Calculated properties

* Ti₃HfO₈ (I-42m): SCAN (remark: doubtful: it includes the strain energy of another functional's geometry) energy of mixing from HfO2 and TiO2 in the P42/nmc structure -10.24 meV/atom